Calculated properties

crystal	symmetry	case	theory	result
Fe7CoPtNi5	P4mm	-	PET-OMat-S (machine-learned potential)	bulk modulus 132 GPa
cubic K₂AgSbBr₆	Fm3̄m	under 2 GPa pressure	GLLB-SC	theoretical band gap 1.3 eV